1. Co4CuTi5 (110) [P4/mmm], 6.2 Å thin film: EAM (force field) γ_surf 1.68 J m⁻²
2. S2SeSn6Te3 [C2/m], phosphorus substituting for tellurium (P_Te) (site 2 of 2), substitution level 1/9: HSE06 calculated occupied-unoccupied gap 0.000 eV
3. VMo [Pmmn]: HSE06 incompressibility 250 GPa
4. SbSe2 [C2/m], sheet, 1 layer thick: TASK valence band maximum below the vacuum level 5.21 eV
5. O7Sc2V2 [C2/m]: MACE-MPA-0 (machine-learned potential) volume 13.3 Å^3/atom
6. Al3C4Y5 [P4/mbm]: HSE06 density of states within about 0.4 eV of the Fermi energy 0.226 states/eV per atom
7. Li3AlGa2O6 [C2/m]: PBEsol average distance d_avg from Al to the 6 nearest atoms 1.931 Å, average distance d_avg from Ga to the 6 nearest atoms 1.998 Å
8. ZrTaC2 [Pmmn], (010) surface, 9.1 Å film: mBEEF density of states within about 0.2 eV of the Fermi energy 0.192 states/eV per atom
9. CaCuSn [P31m]: r²SCAN+SOC density of states within about 0.4 eV of the Fermi energy 0.434 states/eV per atom
10. Cs2Au2SnS4 [Fddd], neutral Au vacancy, 36-atom cell: HSE06 (remark: doubtful: the k-mesh, or the interpolation on it, may be too coarse) calculated width of the largest electronic gap close to EF 2.698 eV, calculated occupied-unoccupied gap 0.000 eV
11. Ag2BaInSe4 [I-42m], neutral selenium-site vacancy (V_Se), 32-atom cell, chemical potentials of the pure elements: PET-OMAD-S (machine-learned potential) formation energy E_f 1.13 eV
12. Nb5Te4 [I4/m], magnesium substituting for niobium (Mg_Nb) (7-fold site), substitution level 1/15: HSE06 ΔE_sub -0.15 eV